Computed values

With hybrid DFT (HSE06), we obtain for SrSn₂P₂ in P-3m1 a theoretical band gap of the monolayer of 1.70 eV.
Calculations on Clᵢ migration in Sc₂O₃ (bixbyite, q = -1) with RPA+ on HSE06's orbitals (remark: In r2SCAN a form with the displaced host atom further from the guest, or the host further rearranged, lies up to 0.6 eV below the lowest compact form; this method missed its lab check) yield a three-dimensional diffusion barrier of 1.85 eV.
With r2SCAN+rVV10 with HSE06 band edges, we obtain for a lithium substitutional on magnesium (Li_Mg) in MgInAlTe₄ in I-4 (remark: further charges may be stable) a no. of unpaired e⁻ (charge 0) of 1 and a no. of unpaired e⁻ (charge -1) of 0.00.
With r2SCAN+rVV10, we obtain for a configurationally random alloy of WₓV₁₋ₓS₂ (x = 0.65) in R3m a formation energy per atom of -0.95 eV atom⁻¹.
With r2SCAN+rVV10, we obtain for a dilute Mn solute in In4Sb3As in P-43m (remark: it replaces In; with a chemical potential of -0.4 eV for the replaced atom) a solution energy referenced to the solute's elemental chemical potential of 0.30 eV.
With DFT (r2SCAN), we obtain for Y₆PtSe₅ (010) in C2/m (Se-terminated, with Se and 2 Y beneath) a work function Φ of 2.73 eV.
With RPA+ on HSE06's orbitals, we obtain for Mgᵢ migration in Al₂O₃ (corundum, q = +2) (remark: this method missed its lab check) a three-dimensional diffusion barrier of 2.87 eV.
With DFT (r2SCAN), we obtain for the (112) surface of Fe7Co in C2/m (ending in Fe7Co over Fe7Co) a sphere-integrated magnetisation of the outermost iron atoms of 2.97 μ_B and a sphere-integrated magnetisation of the outermost cobalt atoms of 1.94 μ_B.
With r2SCAN with HSE06 band edges, we obtain for a missing iron atom (V_Fe) in FeAl₃ in P4₂/mnm (optimal growth conditions for forming the defect) a defect formation energy of the +2 charge state for E_F at the valence band edge of 2.34 eV, a defect formation energy of the 0 charge state for E_F at the valence band edge of 1.95 eV, a defect formation energy of the -1 charge state for E_F at the valence band edge of 2.30 eV, a defect formation energy of the -2 charge state for E_F at the valence band edge of 3.14 eV, a defect formation energy of the -3 charge state for E_F at the valence band edge of 4.16 eV and a defect formation energy of the -4 charge state for E_F at the valence band edge of 5.17 eV.
With PBE0, we obtain for the scandium-silicon pair (Sc_Hf–Si_Hf) in HfZrO₄ in Pc (alloy in an ordered configuration) an acceptor level (0/-) above E_v of 1.62 eV.
Calculations on the silicon-zirconium pair (Si_In–Zr_In) in c-In₂O₃ with PBE0 yield a binding energy for Si_In⁺ + Zr_In⁺ → (Si_In-Zr_In)²⁺ (positive means attraction) of -0.03 eV.
With DFT (r2SCAN), we obtain for W₂Rh₃Zn (001) in P4/mmm (Zn-terminated, with Rh beneath and, on the other side, Rh-terminated, with W beneath) a mean E_surf of 1.78 J/m² and a mean direction-averaged surface stress (tensile positive) of 1.7 N/m.
With DFT (r2SCAN), we obtain for Zr₆MnGe₂ (10-10) in P-62m (Zr-terminated, with Ge beneath) a sphere-integrated magnetisation of the outermost manganese atoms of 2.70 μ_B.
Calculations on interstitial H in ilmenite-type TiSnO3 in R-3 (in the growth that favours it most) with r2SCAN+rVV10 with HSE06 band edges (remark: further charges may be stable) yield a formation energy ΔE_f with the Fermi level at the center of the bandgap of 1.25 eV.
With r2SCAN with HSE06 band edges, we obtain for interstitial oxygen (Oᵢ) in MgGe₂O₅ in P-1 (optimal growth conditions for forming the defect) a defect formation energy of the +2 charge state for E_F at the valence band edge of 1.95 eV, a defect formation energy of the +1 charge state for E_F at the valence band edge of 2.68 eV, a defect formation energy of the 0 charge state for E_F at the valence band edge of 3.76 eV, a defect formation energy of the -1 charge state for E_F at the valence band edge of 6.53 eV and a defect formation energy of the -2 charge state for E_F at the valence band edge of 9.83 eV.
Calculations on Ba₂NbN₃ (001) in C2/c (N-terminated, with Ba beneath, from the bulk band edges) with hybrid DFT (HSE06) yield an ionization potential (IP) of 4.39 eV.
Calculations on RuMo₂S₄ (010) in P-1 (S-terminated, with MoS beneath) with DFT (r2SCAN) yield an outward displacement of the outermost S atoms relative to the slab centre of 0.04 Å.
With r2SCAN with HSE06 band edges, we obtain for a fluorine substitutional on oxygen (F_O) in cubic HfV₂O₇ in Pa-3 (Wyckoff 24d, x = 0.06, y = 0.7, z = 0.41) (remark: further charges may be stable) a donor level (+/0) above E_v of 3.17 eV and a donor level (+/0) below E_c of 0.98 eV.
With hybrid DFT (HSE06), we obtain for interstitial oxygen (Oᵢ) in thortveitite-type Sc₂Ge₂O₇ in C2/m (remark: The perfect crystal gains by a distortion that a defect or a carrier set off in another calculation, so it is probably unstable at 0 K, and these numbers are for the undistorted form) a triple donor level (3+/2+) above E_v of 0.74 eV, a triple donor level (3+/2+) below E_c of 5.59 eV, a double donor level (2+/+) above E_v of 1.34 eV, a double donor level (2+/+) below E_c of 5.00 eV, a donor level (+/0) above E_v of 1.71 eV and a donor level (+/0) below E_c of 4.62 eV.
Calculations on Sc₃Rh₄Zn (10-11) in R-3m (terminated by half a layer of Zn, with Rh beneath) with DFT (r2SCAN) yield an outward displacement of the outermost Zn atoms relative to the slab centre of -0.21 Å.
With DFT (r2SCAN), we obtain for Ba₉Nb₁₀O₃₀ (100) in P-1 (terminated by half a layer of O, with Ba₂Nb₂O₂, 4 O, Ba₂Nb₂O₂, 4 O, Ba₂Nb₂O₂, 4 O and Ba₂Nb₂O₂ beneath) a work function Φ of 2.59 eV.
With DFT (r2SCAN), we obtain for the (010) surface of Rb2Pb4O7 in P-1 (ending in Rb2PbO2 over O, from the bulk band edges) a conduction band minimum below the vacuum level of 3.08 eV.
With DFT (r2SCAN), we obtain for a random alloy of In0.9Sc0.1TaO4 in P2/c a formation energy per atom of -2.72 eV atom⁻¹.
With hybrid DFT (HSE06), we obtain for TaNiGa (100) in F-43m (Ni-terminated, with TaGa beneath, from the bulk band edges) an ionization potential (IP) of 4.81 eV.